Compound & System & Method & Remark & Result \\
\hline
bond scission of adsorbed NH$_{2}$N that gives NH$_{2}$* and N* on tungsten (110) & - & optB88-vdW//rev-vdW-DF2 & not checked against measurements & ΔE of reaction with adsorbates at infinite separation -2.02 eV \\
reaction Mo(N(CH3)2)3* → Mo(N(CH3)2)2* + N(CH3)2* on Mo(111) & - & optB88-vdW//rev-vdW-DF2 & this method puts whole depositions too far uphill & ΔE of reaction with adsorbates at infinite separation -0.45 eV \\
hydroxylated monoclinic ZrO2(-111), with 4.5 bridging OH per nm² & reaction Mo(CO)6 → Mo(CO)5* + CO, 1.33 nm² cell & optB88-vdW//r2SCAN+rVV10 & not checked against measurements & adsorbed-product state energy with respect to the isolated reactants -0.31 eV; energy of the separated products relative to the separated reactants -0.09 eV; E$_{des}$ of the gaseous product 0.23 eV \\
reaction NbH3(Cp)* → NbH3* + (Cp)* on Si-terminated NbSi2(10-12) & - & r2SCAN+rVV10//rev-vdW-DF2 & this method puts whole depositions too far uphill; the surface itself rearranges & ΔE of reaction with adsorbates at infinite separation 1.67 eV \\
the reaction N2H4* → NH2NH* + H* on Ir(211) & - & r2SCAN+rVV10//rev-vdW-DF2 & not checked against measurements & ΔE of reaction with adsorbates at infinite separation -0.63 eV \\
amorphous SiO$_{2}$ with 4.1 OH/nm² & reaction [C4H7O2]* + Hf(NMe2)4 → NMe2* + [C4H7O2]Hf(NMe2)3 (Hf(NMe2)4 = tetrakis(dimethylamido)hafnium) at a full inhibitor layer of butanoic acid (bound by nPrCOOH + OH* → C4H7O2* + H2O; 3.4 per nm²), less one molecule per cell,, in-plane cell area 1.45 nm² & rev-vdW-DF2//r2SCAN+rVV10 & not checked against measurements; one patch of a glass that a learned potential made; the slab has a lower form & energy of the separated products relative to the separated reactants -0.42 eV \\
CH$_{3}$CH(CH$_{3}$)O(ads) → CH$_{3}$C(CH$_{3}$)O(ads) + H(ads) on Si-terminated C54-phase TiSi$_{2}$(111) & - & optB88-vdW//rev-vdW-DF2 & not checked against measurements & ΔE of reaction with adsorbates at infinite separation 0.47 eV \\
CoO(Me-amd)* → Co(Me-amd)* + O* on Co(0001) & Me-amd: N,N'-dimethylacetamidinate & optB88-vdW//rev-vdW-DF2 & this method puts whole depositions too far uphill & ΔE of reaction with adsorbates at infinite separation 0.17 eV \\
Cu2O(100) with 5.6 bridging OH per nm² (a model of copper's native oxide) & reaction CoCp2 → Co(C5H5)* + C5H5* (CoCp2 = bis(cyclopentadienyl)cobalt), 1.43 nm² cell & HSE06-D3(BJ)//r2SCAN+rVV10 & not checked against measurements & adsorbed-product state energy with respect to the isolated reactants 0.23 eV \\
reaction Cu(dmap)2* + O* → Cu(CH3N(CH3)CH2C(CH3)O)(dmap)* + OH* on Cu(111) & dmap: 1-dimethylamino-2-propoxide & optB88-vdW//rev-vdW-DF2 & this method puts whole depositions too far uphill & ΔE of reaction with adsorbates at infinite separation -0.37 eV \\
dimerized Si(100)-(2×1) surface saturated with one H atom per dimer atom & reaction Si-H* + MoO2Cl2 → Si-Cl* + MoHO2Cl at a full inhibitor layer of butylphosphonic acid (bound by BuPO3H2 + H* → PC4H10O3* + H2; 5.1 per nm²), less one molecule per cell,, in-plane cell area 1.18 nm² & HSE06-D3(BJ)//r2SCAN+rVV10 & not checked against measurements & adsorbed-product state energy with respect to the isolated reactants -0.47 eV; energy of the separated products relative to the separated reactants 0.92 eV \\
Mo(NH$_{2}$)Cl$_{4}$(ad) → Mo(HCl)(NH)Cl$_{3}$(ad) step on the Mo/N termination of β-Mo$_{2}$N(001) & - & optB88-vdW//rev-vdW-DF2 & this method puts whole depositions too far uphill & ΔE of reaction with adsorbates at infinite separation 1.36 eV \\
H-covered Ge(001)-2×1, with one C atom as the first atom's partner in its dimer & reaction H* + H* → H2(g) (recombinative desorption) at neighbouring atoms of two dimers in one row (Ge-H and Ge-H), 2.56 nm² cell & rev-vdW-DF2//r2SCAN+rVV10 & not checked against measurements & ΔE$_{rxn}$ (separated products) 1.14 eV; reaction energy to the adsorbed products, before desorption 1.08 eV; desorption energy of the gas-phase product 0.06 eV \\
the reaction CH3C* → CH2C* + H* on Si-terminated tetragonal MoSi2(112) & - & RPBE//rev-vdW-DF2 & not checked against measurements; the surface itself rearranges & ΔE of reaction with adsorbates at infinite separation 0.24 eV \\
amorphous Ta$_{2}$O$_{5}$ with 4.7 OH/nm² & reaction C4H10O3P* + H2O → BuPO3H2 + OH* at a full inhibitor layer of butylphosphonic acid (bound by BuPO3H2 + OH* → PC4H10O3* + H2O; 4.7 per nm²), in-plane cell area 1.27 nm² & ωB97M-V//r2SCAN+rVV10 & r2SCAN+rVV10 missed its lab check on layers' densities and losses; one patch of a glass that a learned potential made; the reference surface relaxed to a lower form; the slab has a lower form & adsorbed-product state energy with respect to the isolated reactants -0.39 eV; energy of the separated products relative to the separated reactants 1.64 eV; E$_{des}$ of the gaseous product 2.03 eV \\
elementary step CHC(O)O* + * → CO$_{2}$* + CH* on Rh(211) & - & r2SCAN+rVV10//rev-vdW-DF2 & not checked against measurements; the slab's lower magnetic state isn't used & ΔE of reaction with adsorbates at infinite separation -0.81 eV \\
AlI$_{3}$(a) → AlI$_{2}$(a) + I(a) on the Al-terminated (110) face of Al$_{3}$Ta & - & optB88-vdW//rev-vdW-DF2 & this method puts whole depositions too far uphill & ΔE of reaction with adsorbates at infinite separation 0.24 eV \\
(10$\bar{1}$0) face of GaN with no preadsorbed species & etch step *Ga + *NH2 + HCl(g) → *Ga-Cl + NH3(g) (HCl turning NH2 into NH3; once the site has reacted with 2 HCl), A$_{cell}$ = 0.99 nm² & HSE06-D3(BJ)//r2SCAN+rVV10 & not checked against measurements & energy of the separated products relative to the separated reactants 0.11 eV \\
decomposition of adsorbed SiCl$_{3}$N(C(CH$_{3}$)(NCH$_{3}$))(CH$_{3}$) to adsorbed SiCl$_{2}$N(C(CH$_{3}$)(NCH$_{3}$))(CH$_{3}$) and an adsorbed chlorine atom on the silicon-terminated (111) surface of CoSi$_{2}$ & - & rev-vdW-DF2 & not checked against measurements; a lower, chelated state may have been missed & ΔE of reaction with adsorbates at infinite separation -1.58 eV \\
bare Ru(0001) & reaction Ru(EtCp)(dmpd) → C14H19Ru* + H* (by C-H scission; Ru(EtCp)(dmpd) = (2,4-dimethylpentadienyl)(ethylcyclopentadienyl)ruthenium) at a full inhibitor layer of 3-hexyne (bound by hexyne → C6H9* + ½ H2; 3.2 per nm²), less one molecule per cell,, 1.57 nm² cell & r2SCAN+rVV10 & not checked against measurements & adsorbed-product state energy with respect to the isolated reactants 0.06 eV \\
clean Si(001)-(2×1) surface with a nearby As atom in the nearest equivalent top site without a bond to the reaction site & reaction PH3(g) → PH2* + H* (dissociative adsorption) at the two atoms of one dimer (bare Si and bare Si), in-plane supercell area 2.36 nm² & HSE06-D3(BJ)//r2SCAN+rVV10 & not checked against measurements & reaction energy relative to the separated reactants -2.48 eV \\
uncovered (10$\bar{1}$0) face of ZnO in the wurtzite structure & reaction MoO2Cl* → MoO2* + Cl* (further dissociation; following MoO2Cl2 → MoO2Cl* + Cl*; the grafted Mo is bonded to two O of the surface), in-plane supercell area 1.34 nm² & ωB97M-V//r2SCAN+rVV10 & not checked against measurements & E$_{rxn}$ 0.33 eV; ΔE$_{rxn}$, product at the best site found -0.59 eV \\
surface step Mo(OH)Cl$_{4}$* + H* ⟶ MoCl$_{4}$* + H$_{2}$O* on Mo$_{3}$Si(110) terminated by Si & - & r2SCAN+rVV10//rev-vdW-DF2 & this method puts whole depositions too far uphill & ΔE of reaction with adsorbates at infinite separation 0.36 eV \\
the reaction NO* → N* + O* on Si-terminated MnP-type RhSi(011) (axes b < a < c) & - & RPBE//rev-vdW-DF2 & not checked against measurements & ΔE of reaction with adsorbates at infinite separation -1.08 eV \\
In$_{2}$O$_{3}$ in the amorphous state & reaction In-O + HF → In-F + H-O of one molecule with one In-O bond, single reaction site chosen for low E$_{product}$, 2.05 Å bond, first shell of attacked In: 5 O, of leaving O: 3 In, θ at O = 100° and 141° relative to the bond & PBE0-D3(BJ) on r2SCAN+rVV10 geometries & the same calculation in r2SCAN+rVV10 missed its lab check on reaction energies; a learned potential made the glass; other bonds change too; the search is unsure in glasses with a metal; the molecule falls apart with no barrier; the attacked bond doesn't fully break & Δ$_{r}$E relative to the infinitely separated molecule and glass, negative if exoergic -1.24 eV \\
SiH$_{3}$Cl(a) → SiH$_{3}$(a) + Cl(a) on the Si-terminated (10$\bar{1}$2) face of TaSi$_{2}$ & - & optB88-vdW//rev-vdW-DF2 & not checked against measurements & ΔE of reaction with adsorbates at infinite separation -0.60 eV \\
CH$_{3}$NC(CH$_{2}$)N(a) → CH$_{2}$NC(CH$_{2}$)N(a) + H(a) on the Si-terminated (111) face of NiSi$_{2}$ & - & RPBE//rev-vdW-DF2 & not checked against measurements & ΔE of reaction with adsorbates at infinite separation 0.57 eV \\
SiH$_{2}$N(CH$_{3}$)$_{2}$(a) → SiHN(CH$_{3}$)$_{2}$(a) + H(a) on the Si-terminated (110) face of Mo$_{5}$Si$_{3}$ & - & r2SCAN+rVV10//rev-vdW-DF2 & not checked against measurements & ΔE of reaction with adsorbates at infinite separation -0.24 eV \\
Al–Cl scission step Al(C5H7O2)Cl* → Al(C5H7O2)* + Cl* (C5H7O2 = acetylacetonate) on Al/Ir-terminated IrAl(110) & acac: acetylacetonate & RPBE//rev-vdW-DF2 & this method puts whole depositions too far uphill & ΔE of reaction with adsorbates at infinite separation -0.40 eV \\
the reaction Ti(NH)Cl3* → TiNCl3* + H* on N/Ti-terminated TiN(100) & - & RPBE//rev-vdW-DF2 & this method puts whole depositions too far uphill & ΔE of reaction with adsorbates at infinite separation 0.95 eV \\
NH$_{2}$/NH-terminated amorphous Si$_{3}$N$_{4}$ (4.3 NH$_{2}$/nm², 4.3 NH/nm²) & reaction N-H* + Hf(MeCp)2Me(OMe) → N-Hf(MeCp)2Me* + MeOH (Hf(MeCp)2Me(OMe) = methoxo(methyl)bis(methylcyclopentadienyl)hafnium), in-plane cell area 1.16 nm² & ωB97M-V//r2SCAN+rVV10 & not checked against measurements; its edge-sharing tetrahedra may be unusually reactive; one patch of a glass that a learned potential made; the slab has a lower form & adsorbed-product state energy with respect to the isolated reactants -0.63 eV; energy of the separated products relative to the separated reactants -0.35 eV; E$_{des}$ of the gaseous product 0.28 eV \\
pristine tetragonal SrTiO$_{3}$(001) with TiO$_{2}$ termination & etch step HCl(g) → Cl (on 1 Ti) + H (on 1 O) (HCl splitting its H-Cl bond, starting over Ti and O), 1.21 nm² slab cell & RPBE//r2SCAN+rVV10 & not checked against measurements & reaction energy from the separated reactants to the product -1.30 eV \\